amorphous InGaZnO4 (cooled at 270 K/ps), O atom (bonded to 2 In, 1 Ga and 1 Zn; 3.37 Å from the defect) at interstitial H (charge -1; as a hydroxyl; nearest metals Zn at 2.3 Å, In at 2.5 Å, In at 2.6 Å, In at 2.7 Å and In at 2.9 Å); LAK on r²SCAN geometries (remark: such values missed their lab check; a learned potential made the glass; metals trap two of the electrons, and in HSE06 such forms are almost never as stable as charge +1); oxygen-17 quadrupolar coupling C_Q: 1.98 MHz
α-quartz SiO2 (P3221, No. 154), substitutional Re on the Si site (ReSi), net spin 2 μB at charge +1 and 1 μB at charge 0; HSE06 (remark: such values missed their lab check); E_rel (q = +1, from the q = 0 geometry): 1.33 eV; Huang–Rhys factor S for relaxation in charge state +1 from the geometry of charge state 0: 48; effective phonon energy at charge +1, +1/0 configuration coordinate: 22 meV; E_rel (q = 0, from the q = +1 geometry): 1.50 eV; Huang–Rhys factor S for relaxation in charge state 0 from the geometry of charge state +1: 43; effective phonon energy at charge 0, +1/0 configuration coordinate: 29 meV